{"compound": "TiFe4Ir", "space_group": "F-43m", "method": "rVV10", "K0 [GPa]": 194}
{"compound": "CuF₆Ge", "space_group": "P-3", "method": "SevenNet-0 (machine-learned potential)", "K0 [GPa]": 20}
{"compound": "CsF₇Y₂", "space_group": "Cmmm", "method": "SevenNet-l3i5 (machine-learned potential)", "K0 [GPa]": 59}
{"compound": "RhIn2", "space_group": "Pnma", "method": "PBEsol", "remark": "doubtful: it relaxed to a cell whose proportions differ from the given one's by over 8%", "K0 [GPa]": 97}